Computed values

* InV2 (No. 139): HISS (remark: without LO-TO splitting) top zone-centre optical mode 331 cm⁻¹
* ordered Sc2S0.5Se2.5 (No. 12): PET-MAD-S 1.6 (machine-learned potential) ΔE_f -1.94 eV/atom